Calculated properties

rhombohedral LiCo$_3$Fe$_3$Si$_2$Ge$_2$ (R3m)
functional: PET-OMat-S (machine-learned potential)
compression modulus: 158 GPa

trigonal Ge$_{11}$Si (P3m1)
functional: PBEsol
compression modulus: 70 GPa

In3Al3SbP2As3 (P31m)
functional: PBE
compression modulus: 58 GPa

monoclinic Li$_2$GaAlO$_4$ (C2/m)
functional: MACE-MPA-0 (machine-learned potential)
compression modulus: 145 GPa

monoclinic Ga$_3$AlB$_2$P$_6$ (Cm)
functional: PET-OMAD-S (machine-learned potential)
compression modulus: 99 GPa

monoclinic SnSi$_7$C$_8$ (Pm)
functional: GFN1-xTB (tight binding)
compression modulus: 198 GPa

orthorhombic Ti$_5$C$_2$N$_3$ (Immm)
functional: MACE-MPA-0 (machine-learned potential)
compression modulus: 280 GPa

BaSrZrTiO6 (F-43m)
functional: SevenNet-l3i5+D3(BJ) (machine-learned potential)
compression modulus: 164 GPa

MoGeSi (C2/m)
functional: MACE-MPA-0 (machine-learned potential)
compression modulus: 189 GPa

NaSc3HgSb3As (R3m)
functional: PET-OMat-S (machine-learned potential)
compression modulus: 37 GPa

cubic Pb$_4$SeS$_3$ (Pm$\bar{3}$m)
functional: PBE
compression modulus: 51 GPa

Si3C2Sn (P1)
functional: PBEsol
compression modulus: 128 GPa

Al3AsP2O12 (C2)
functional: MACE-MPA-0 (machine-learned potential)
compression modulus: 24 GPa

cubic BaTiO$_3$
functional: PET-OMAD-S+D3(BJ) (machine-learned potential)
compression modulus: 178 GPa
measured: bulk modulus = 200 GPa (cubic perovskite)

trigonal Ti$_2$InN$_3$ (P$\bar{3}$m1)
functional: SevenNet-0 (machine-learned potential)
compression modulus: 259 GPa

monoclinic SnSi$_5$C$_6$ (Cm)
functional: PET-OMat-S (machine-learned potential)
compression modulus: 188 GPa

tetragonal Cd$_2$TeSe (P$\bar{4}$m2)
functional: PET-MAD-S 1.6+D3(BJ) (machine-learned potential)
compression modulus: 44 GPa

monoclinic Te (C2)
functional: MACE-MPA-0+D3(BJ) (machine-learned potential)
remark: doubtful: it relaxed to a cell whose proportions differ from the given one's by over 8%
compression modulus: 46 GPa
measured: Te (P3121): bulk modulus = 23 GPa (298 K, isothermal)

rhombohedral Au$_3$AsS$_3$ (R3c)
functional: PET-MAD-S 1.6 (machine-learned potential)
compression modulus: 29 GPa

PdNi (P-3m1)
functional: MACE-MPA-0 (machine-learned potential)
compression modulus: 165 GPa

tetragonal MgCdHgZnTe$_4$ (I$\bar{4}$)
functional: LDA
compression modulus: 47 GPa

AlIn5WO12 (P1)
functional: MACE-MPA-0 (machine-learned potential)
compression modulus: 156 GPa

orthorhombic RuNiCu$_2$Al$_4$ (Cmmm)
functional: PBE
compression modulus: 152 GPa

trigonal Co$_4$Cu$_3$ (P3m1)
functional: MACE-MPA-0 (machine-learned potential)
compression modulus: 163 GPa